Computed values

Calculations on In2MnSnTe4 in I-42m, no. 121 with HSE06 yield a net spin moment of 0.00 μB/atom.

With PBE+U, we obtain for CsNaMnF6 in F-43m, no. 216 a net spin moment of 0.33 μB/atom.